First-principles data

Calculations on the band of the bend of OH bonded to In (mixed with the torsion of OH bonded to Si; Si-O stretch of OH bonded to In and Si; 2 modes per cell) at the reacting site before the step In-O-H* + HfCl4 → In-O-HfCl3* + HCl (earlier: InMe3 binds at O-H and loses Me as CH4, then H2O replaces the grafted group's Me with OH, releasing CH4 (twice)) on alpha-cristobalite SiO2 (101) surface carrying 4.9 × 10¹⁴ single silanols/cm² (1.6 nm² cell) with r²SCAN+rVV10 yield a participation of the named motion in the band of 50 %.